Computed values

Task: estimate the rMS-RPBEl result for Mo3N in P-6m2.
Answer: density of states N(E) averaged over approximately EF ± 0.2 eV 1.125 states/eV per atom and mean carrier speed at the Fermi energy 2.920 10⁵ m/s

Task: estimate the LDA result for Al2Ir in Pmmm.
Answer: density of states N(E) averaged over approximately EF ± 0.2 eV 0.319 states/eV per atom

Task: estimate the optB88-vdW result for Pd8Te in I4/mmm (uniaxial strain ∥ [001]: -2%).
Answer: density of states N(E) averaged over approximately EF ± 0.2 eV 1.036 states/eV per atom

Task: estimate the GGA-PBEsol result for RhIrHfMg in F-43m.
Answer: density of states N(E) averaged over approximately EF ± 0.2 eV 0.223 states/eV per atom, mean carrier speed at the Fermi energy 4.216 10⁵ m/s, arithmetic mean of the Voigt and Reuss shear moduli 77.11 GPa, polycrystalline Young's modulus (Hill) 203.4 GPa, second-order elastic constant C11 259.1 GPa and second-order elastic constant C12 150.8 GPa

Q: What does r²SCAN+D3(BJ) give for PtSnS2Te2 in P3m1 (+1% (0001) biaxial strain)?
A: The density of states N(E) averaged over approximately EF ± 0.2 eV is 0.267 states/eV per atom, the energy difference ΔE with respect to the unstrained lattice is 1.926 meV/atom and the mean biaxial stress (tension positive) is 1.056 GPa.

Task: estimate the SCAN result for SrLaCu2As2 in P-3m1 (on the lattice of SrLaPt2As2).
Answer: density of states N(E) averaged over approximately EF ± 0.2 eV 0.331 states/eV per atom

Task: estimate the r²SCAN result for Al4Mo in R-3m.
Answer: density of states N(E) averaged over approximately EF ± 0.2 eV 0.417 states/eV per atom, isotropically averaged Drude plasma energy 6.783 eV, unscreened plasma energy in the basal plane 7.375 eV, ωp ∥ c 5.410 eV, orientationally averaged ρλ figure of merit 9.576 10⁻¹⁶ Ω m² and ρλ perpendicular to the c-axis 8.300 10⁻¹⁶ Ω m²

Task: estimate the GGA-PBEsol result for In4AsP2Te in Cmmm.
Answer: density of states N(E) averaged over approximately EF ± 0.2 eV 0.404 states/eV per atom, arithmetic mean of the Voigt and Reuss shear moduli 35.92 GPa, polycrystalline Young's modulus (Hill) 92.24 GPa, Poisson's ratio (Hill) 0.284, longitudinal acoustic velocity (polycrystalline average) 4.266 km s⁻¹ and transverse wave speed cT in a polycrystalline solid 2.344 km s⁻¹

Q: What does MGGAC give for Cu2NiBa in R3m?
A: The density of states N(E) averaged over approximately EF ± 0.2 eV is 0.548 states/eV per atom and the mean carrier speed at the Fermi energy is 4.848 10⁵ m/s.

Q: What does AM05 give for SrZnGa in P63/mmc?
A: The density of states N(E) averaged over approximately EF ± 0.2 eV is 0.692 states/eV per atom.

Q: What does HSE give for tetragonal yttrium disilicide (+1.5% equibiaxial strain in (001), other strain components zero)?
A: The density of states N(E) averaged over approximately EF ± 0.2 eV is 0.307 states/eV per atom, the energy difference ΔE with respect to the unstrained lattice is 5.706 meV/atom and the mean biaxial stress (tension positive) is 2.744 GPa.

Q: What does OFR2 give for AgPt3Mo4 in Cmm2?
A: The density of states N(E) averaged over approximately EF ± 0.2 eV is 0.683 states/eV per atom.

Task: estimate the LDA result for SiSn in Amm2.
Answer: density of states N(E) averaged over approximately EF ± 0.2 eV 0.063 states/eV per atom

Q: What does WC give for TaRu2Al3 in P4mm?
A: The density of states N(E) averaged over approximately EF ± 0.2 eV is 0.359 states/eV per atom.

Q: What does LDA give for GaTaSc in P4/nmm (remark: doubtful)?
A: The density of states N(E) averaged over approximately EF ± 0.2 eV is 0.649 states/eV per atom.

Task: estimate the HSE result for Zr2InN in P63/mmc (+1.5% biaxial strain in the (0001) plane).
Answer: density of states N(E) averaged over approximately EF ± 0.2 eV 0.347 states/eV per atom, energy difference ΔE with respect to the unstrained lattice 6.056 meV/atom and mean biaxial stress (tension positive) 3.845 GPa

Q: What does r²SCAN give for EuCsS2 in P6_3/mmc?
A: The density of states N(E) averaged over approximately EF ± 0.2 eV is 0.569 states/eV per atom, the spin polarisation of the electronic states near the Fermi level is 99.98 % and the maximum local spin moment is 6.334 μ_B.

Q: What does r²SCAN give for Pb7C3 in Imm2?
A: The density of states N(E) averaged over approximately EF ± 0.2 eV is 0.350 states/eV per atom.

Task: estimate the HISS result for Co2BaSb2 in I4/mmm (constrained to the BaRh2Sb2 lattice) (remark: doubtful: the cell isn't fully relaxed).
Answer: density of states N(E) averaged over approximately EF ± 0.2 eV 0.455 states/eV per atom, spin polarisation of the electronic states near the Fermi level -33.27 % and maximum local spin moment 2.357 μ_B

Task: estimate the HSE03 result for Ta3ZrC4 in Cmmm.
Answer: density of states N(E) averaged over approximately EF ± 0.2 eV 0.255 states/eV per atom

Q: What does LAK give for HgCu in P-6m2?
A: The density of states N(E) averaged over approximately EF ± 0.2 eV is 0.326 states/eV per atom.

Q: What does HSE03 give for Al3Ag2Sc in P6/mmm?
A: The density of states N(E) averaged over approximately EF ± 0.2 eV is 0.266 states/eV per atom.

Task: estimate the HSE result for AuPtMg2Ba in I4mm.
Answer: density of states N(E) averaged over approximately EF ± 0.2 eV 0.364 states/eV per atom

Task: estimate the GGA-PBEsol result for TiHfCSb in P6_3mc.
Answer: density of states N(E) averaged over approximately EF ± 0.2 eV 0.565 states/eV per atom